Calculated properties

Sb4Se3S3 (P2_1/m) was studied in r2SCAN + spin-orbit coupling (remark: The undoped crystal's own electrons and holes change the coefficient by 10 μV/K or more up to 10¹⁸ per cm³ at 900 K, and the second set's often at heavier doping and lower temperature too. Those values hang on the gap, and on giving electrons and holes the same relaxation time. r2SCAN usually makes a gap too narrow. HSE06 gives these bands a gap of 1.47 eV), where its ni(600 K) equals 2.1e+15 cm⁻³ and its ni(900 K) equals 1.7e+17 cm⁻³.

Within HSE06 + spin-orbit coupling, antiperovskite Rb3OBr is found to have a ni(900 K) of 7.3e+15 cm⁻³.

Within r2SCAN + spin-orbit coupling, hexagonal zinc thioindate (P-3m1) (remark: The undoped crystal's own electrons and holes change the coefficient by 10 μV/K or more up to 10¹⁹ per cm³ at 600 K and up to 10²⁰ at 900 K, and the second set's often at heavier doping and lower temperature too. Those values, of which some even have their sign reversed, hang on the gap, and on giving electrons and holes the same relaxation time. r2SCAN usually makes a gap too narrow. HSE06 gives these bands a gap of 1.00 eV) is found to have a ni(300 K) of 1.3e+15 cm⁻³, a ni(600 K) of 5.2e+17 cm⁻³ and a ni(900 K) of 4.6e+18 cm⁻³.

Within r2SCAN + spin-orbit coupling, AuInGeS3 (Cmcm) (remark: The undoped crystal's own electrons and holes change the coefficient by 10 μV/K or more up to 10¹⁸ per cm³ at 900 K, and the second set's often at heavier doping and lower temperature too. Those values hang on the gap, and on giving electrons and holes the same relaxation time. r2SCAN usually makes a gap too narrow. HSE06 gives these bands a gap of 1.23 eV) is found to have a ni(600 K) of 7.8e+15 cm⁻³ and a ni(900 K) of 2.8e+17 cm⁻³.